Simulation summary

1. YB12 on ZnTe(001): r²SCAN with HSE06 band edges (remark: this method failed its lab check) n-SBH 0.35 eV, p-SBH 1.61 eV
2. W(110) in contact with scheelite-type BaWO4(001): r²SCAN+rVV10 with HSE06 band edges n-SBH 1.66 eV
3. P6/mmm BaAg5(0001) on R-3m B(10-11): r²SCAN+rVV10 with HSE06 band edges (remark: this method failed a lab check: a barrier's change between two metals on one substrate) n-SBH 1.71 eV, p-SBH 0.35 eV
4. Fm-3m LaN(100)/P4/nmm SnO(001): r²SCAN+rVV10 with HSE06 band edges valence band offset (film relative to the substrate) 0.00 eV, conduction band offset (film relative to the substrate) 0.40 eV